Computed values

compound; system; functional; remark; result
Si; substitutional Pt atom, charge +1, spin 1/2, about C3v symmetry, nucleus: Si with 3 Si at 2.35 to 2.38 Å and 1 Pt at 2.36 Å, 3.93 Å from the atom with the most spin, mean of 3 alike; HSE; -; "Voronoi spin population of the atom 0.047 electrons; spin-up minus spin-down p occupation in the atom's PAW sphere 0.009 electrons; integrated d spin density inside the atomic PAW sphere 0.005 electrons"
4H-SiC; complex formed by O substituting for C and a H interstitial defect, 4H polytype, charge 0, spin 1/2, on the quasi-cubic site of C, about C1 symmetry, nucleus: Si with 4 C at 1.88 to 1.89 Å, 3.05 Å from the atom with the most spin; PBEsol on HSE06 geometries; this charge is never the stable one; Voronoi spin population of the atom 0.013 electrons
monoclinic HfO₂; complex formed by C substituting for O and Si substituting for Hf, charge +1, spin 1/2, on the O site with 4 Hf at a mean 2.20 Å, about C1 symmetry, nucleus: Hf with 7 O at 2.02 to 2.30 Å, 3.19 Å from the atom with the most spin; PBEsol on HSE06 geometries; this charge is never the stable one; Voronoi spin population of the atom 0.009 electrons